Simulation summary

formula, space group, case, functional, remark, specific surface energy [J/m^2]
Rb5H3Cl2, C2/m, "(010) surface, 8.7 Å film", r2SCAN, "doubtful: the cells may differ in a second way, such as a distortion that only some of them made, so their differences needn't come from the stated change", 0.23